DFT results

1. Au₂Mg₂Pd₅ (C2/m): r²SCAN 4d-projected local density of states at the Fermi level per eV per palladium atom 0.42, 5d-projected local density of states at the Fermi level per eV per gold atom 0.087
2. Au₂BiGa (R-3m): r²SCAN 5d-projected local density of states at the Fermi level per eV per gold atom 0.092, 4s-projected local density of states at the Fermi level per eV per gallium atom 0.10, 4p-projected local density of states at the Fermi level per eV per gallium atom 0.43, 6s-projected local density of states at the Fermi level per eV per bismuth atom 0.029, 6p-projected local density of states at the Fermi level per eV per bismuth atom 0.61
3. Co₂In₅Zr₄ (P2/m): r²SCAN 4d-projected local density of states at the Fermi level per eV per zirconium atom 0.49, 3d-projected local density of states at the Fermi level per eV per cobalt atom 0.27, 5s-projected local density of states at the Fermi level per eV per indium atom 0.015, 5p-projected local density of states at the Fermi level per eV per indium atom 0.18
4. AuIn₃Pt₁₂ (P4/mmm): r²SCAN 5d-projected local density of states at the Fermi level per eV per platinum atom 1.06, 5d-projected local density of states at the Fermi level per eV per gold atom 0.43, 5s-projected local density of states at the Fermi level per eV per indium atom 0.19, 5p-projected local density of states at the Fermi level per eV per indium atom 0.12
5. Ag₂AlBa₂ (C2/c): r²SCAN 5d-projected local density of states at the Fermi level per eV per barium atom 0.66, 4d-projected local density of states at the Fermi level per eV per silver atom 0.050, 3p-projected local density of states at the Fermi level per eV per aluminum atom 1.04
6. As₂CuDy (P4/nmm): r²SCAN 5d-projected local density of states at the Fermi level per eV per dysprosium atom 0.15, 3d-projected local density of states at the Fermi level per eV per copper atom 0.10, 4s-projected local density of states at the Fermi level per eV per arsenic atom 0.024, 4p-projected local density of states at the Fermi level per eV per arsenic atom 0.25
7. MgAuIn (F-43m): r²SCAN 5d-projected local density of states at the Fermi level per eV per gold atom 0.067, 5s-projected local density of states at the Fermi level per eV per indium atom 0.077, 5p-projected local density of states at the Fermi level per eV per indium atom 0.72
8. Au₈In₂Y (C2/m): r²SCAN 4d-projected local density of states at the Fermi level per eV per yttrium atom 0.55, 5d-projected local density of states at the Fermi level per eV per gold atom 0.075, 5s-projected local density of states at the Fermi level per eV per indium atom 0.11, 5p-projected local density of states at the Fermi level per eV per indium atom 0.43
9. CuLa₂ (Cmcm): r²SCAN 5d-projected local density of states at the Fermi level per eV per lanthanum atom 1.29, 4f-projected local density of states at the Fermi level per eV per lanthanum atom 0.14, 3d-projected local density of states at the Fermi level per eV per copper atom 0.14
10. InS₈Zr₄ (R-3m): r²SCAN+rVV10 5s-projected local density of states at the Fermi level per eV per indium atom 0.081, 5p-projected local density of states at the Fermi level per eV per indium atom 0.032, 4d-projected local density of states at the Fermi level per eV per zirconium atom 0.70, 3p-projected local density of states at the Fermi level per eV per sulfur atom 0.090
11. Co3NiB4 (Pm): r²SCAN 3d-projected local density of states at the Fermi level per eV per cobalt atom 0.64, 3d-projected local density of states at the Fermi level per eV per nickel atom 0.39, 2p-projected local density of states at the Fermi level per eV per boron atom 0.12
12. CHf₄N (Imma): r²SCAN 5d-projected local density of states at the Fermi level per eV per hafnium atom 0.83, 2p-projected local density of states at the Fermi level per eV per carbon atom 0.056, 2p-projected local density of states at the Fermi level per eV per nitrogen atom 0.053
13. CeCuSb₂ (P4/nmm): r²SCAN 5d-projected local density of states at the Fermi level per eV per cerium atom 0.18, 4f-projected local density of states at the Fermi level per eV per cerium atom 1.05, 3d-projected local density of states at the Fermi level per eV per copper atom 0.082, 5s-projected local density of states at the Fermi level per eV per antimony atom 0.021, 5p-projected local density of states at the Fermi level per eV per antimony atom 0.26
14. A15 trivanadium silicide (Pm-3n): r²SCAN 3d-projected local density of states at the Fermi level per eV per vanadium atom 1.41, 3p-projected local density of states at the Fermi level per eV per silicon atom 0.19
15. Ca4Pd2Au3 (P-3m1): r²SCAN 3d-projected local density of states at the Fermi level per eV per calcium atom 0.32, 4d-projected local density of states at the Fermi level per eV per palladium atom 0.081, 5d-projected local density of states at the Fermi level per eV per gold atom 0.042
16. Mn₂PdZr₃ (P4/mmm): r²SCAN 4d-projected local density of states at the Fermi level per eV per zirconium atom 0.79, 3d-projected local density of states at the Fermi level per eV per manganese atom 0.50, 4d-projected local density of states at the Fermi level per eV per palladium atom 0.19
17. GdSb₂YZr₂ (I4mm): r²SCAN+rVV10 5d-projected local density of states at the Fermi level per eV per gadolinium atom 0.73, 4f-projected local density of states at the Fermi level per eV per gadolinium atom 0.027, 4d-projected local density of states at the Fermi level per eV per yttrium atom 0.80, 4d-projected local density of states at the Fermi level per eV per zirconium atom 0.95, 5s-projected local density of states at the Fermi level per eV per antimony atom 0.007, 5p-projected local density of states at the Fermi level per eV per antimony atom 0.070
18. AlHf₃Mn₈ (Cm): r²SCAN 5d-projected local density of states at the Fermi level per eV per hafnium atom 0.65, 3d-projected local density of states at the Fermi level per eV per manganese atom 0.57, 3p-projected local density of states at the Fermi level per eV per aluminum atom 0.20
19. PrPtSb (P6₃mc): r²SCAN 5d-projected local density of states at the Fermi level per eV per praseodymium atom 0.46, 5d-projected local density of states at the Fermi level per eV per platinum atom 0.087, 5s-projected local density of states at the Fermi level per eV per antimony atom 0.010, 5p-projected local density of states at the Fermi level per eV per antimony atom 0.10
20. GaGe₂Ni₂ (Pmmn): r²SCAN 3d-projected local density of states at the Fermi level per eV per nickel atom 0.32, 4s-projected local density of states at the Fermi level per eV per gallium atom 0.076, 4p-projected local density of states at the Fermi level per eV per gallium atom 0.13, 4s-projected local density of states at the Fermi level per eV per germanium atom 0.085, 4p-projected local density of states at the Fermi level per eV per germanium atom 0.18
21. LaSn₆Sr (P4/mmm): r²SCAN 4d-projected local density of states at the Fermi level per eV per strontium atom 0.24, 5d-projected local density of states at the Fermi level per eV per lanthanum atom 0.45, 4f-projected local density of states at the Fermi level per eV per lanthanum atom 0.20, 5s-projected local density of states at the Fermi level per eV per tin atom 0.069, 5p-projected local density of states at the Fermi level per eV per tin atom 0.41
22. B2 RuZr: r²SCAN 4d-projected local density of states at the Fermi level per eV per zirconium atom 0.23, 4d-projected local density of states at the Fermi level per eV per ruthenium atom 0.15
23. FeNi12Si3 (P4/mmm): r²SCAN 3d-projected local density of states at the Fermi level per eV per iron atom 0.11, 3d-projected local density of states at the Fermi level per eV per nickel atom 0.61, 3p-projected local density of states at the Fermi level per eV per silicon atom 0.11
24. Al₅Fe₁₀Zn (I422): r²SCAN 3d-projected local density of states at the Fermi level per eV per iron atom 0.39, 3d-projected local density of states at the Fermi level per eV per zinc atom 0.008, 3p-projected local density of states at the Fermi level per eV per aluminum atom 0.17